When the elementary step cyclo[C(O)CH2CH2CHCHCH2CH2CH]* → cyclo[C(O)CH2CHCHCHCH2CH2CH]* + H* on the Cu(111) surface is calculated with optB88-vdW//rev-vdW-DF2 (remark: the same calculation in rev-vdW-DF2 missed its lab check), the energy barrier for the surface reaction from the adsorbed initial state is 1.18 eV.

We ran RPBE//rev-vdW-DF2 on the reaction Ru(acac)(CO)2* → Ru(CO)2* + acac* on Ru(0001) (acac: acetylacetonate) and found that its energy barrier for the surface reaction from the adsorbed initial state is 0.85 eV.

We ran r2SCAN+rVV10//rev-vdW-DF2 on H atom transfer from adsorbed COOH to the Si-terminated Mo3Si(110) surface, leaving CO2* (remark: the same calculation in rev-vdW-DF2 missed its lab check) and found that its energy barrier for the surface reaction from the adsorbed initial state is 0.93 eV.

When the reaction PH* → H* + P* on Rh(211) is calculated with optB88-vdW//rev-vdW-DF2 (remark: the same calculation in rev-vdW-DF2 missed its lab check), the energy barrier for the surface reaction from the adsorbed initial state is 0.19 eV.